Calculated properties

Calculations on Ba2 Mn1 Mo1 O6 [Fm-3m] with MS0 (remark: doubtful: it includes the strain energy of another functional's geometry) yield an E_form of -2.52 eV/atom.